{"formula": "ZrMn2S6", "sg": "P-3m1, no. 164", "xc": "DFT-LDA", "calculated electronic band gap [eV]": 0.0}